Calculated properties

Task: estimate the PET-MAD-S 1.6 (machine-learned potential) result for ordered Sr$_{2}$SeBr$_{0.5}$Cl$_{1.5}$ in Cm, no. 8.
Answer: E$_{form}$ -2.6 eV/atom

Q: What does rMS-RPBEl give for Ga4AlP4As in Imm2?
A: The E$_{form}$ is -0.4 eV/atom.

Task: estimate the DFT (PBEsol) result for TiRu$_{2}$In in Fm$\bar{3}$m, no. 225.
Answer: E$_{form}$ -0.3 eV/atom

Q: What does DFT-LDA give for NbCu in P4/mmm, no. 123?
A: The E$_{form}$ is 0.1 eV/atom.

Q: What does DFT (PBEsol) give for Sc$_{4}$Ga$_{3}$Si$_{5}$ in Cm, no. 8?
A: The E$_{form}$ is -0.5 eV/atom.

Q: What does AM05 give for ordered Ga$_{0.8}$Al$_{0.2}$P$_{0.2}$Sb$_{0.8}$ in R3m, no. 160?
A: The E$_{form}$ is -0.1 eV/atom.

Q: What does optB86b-vdW give for Y$_{2}$Sc$_{3}$In$_{2}$N$_{7}$ in R3m, no. 160 (remark: doubtful: it includes the strain energy of another functional's geometry)?
A: The E$_{form}$ is -1.4 eV/atom.

Task: estimate the r2SCAN+rVV10 result for TiNi$_{2}$ in Cmcm, no. 63.
Answer: E$_{form}$ -0.4 eV/atom

Task: estimate the N12 result for LaIrSn$_{3}$ in I4mm, no. 107.
Answer: E$_{form}$ -0.7 eV/atom

Task: estimate the DFT (PBEsol) result for AgSn$_{2}$Bi$_{3}$ in Cc, no. 9.
Answer: E$_{form}$ 0.2 eV/atom

Q: What does DFT (PBEsol) give for ordered Hf$_{0.5}$Ti$_{0.5}$C in P4/mmm, no. 123?
A: The E$_{form}$ is -0.9 eV/atom.

Task: estimate the DFT (PBEsol) result for CaSc$_{2}$Rh$_{3}$ in P4/mmm, no. 123.
Answer: E$_{form}$ -0.8 eV/atom